At the r²SCAN level, V_Ga near the interface of an Al$_2$O$_3$ layer on the As-terminated In$_{0.5}$Ga$_{0.5}$As(001) surface (5.4 Å from interface 2 on the In$_{0.5}$Ga$_{0.5}$As side, lower As-terminated In$_{0.5}$Ga$_{0.5}$As (001) abutting Al$_2$O$_3$, 4×As coordination) (remark: one site in one model; a metastable level in HSE06; the defect moves or rebonds away from this site; includes a wider rearrangement of the stack; the same calculation in HSE06 missed its lab check) shows an E$_t$ − E$_v$ (0/-1), In$_{0.5}$Ga$_{0.5}$As of 0.11 eV.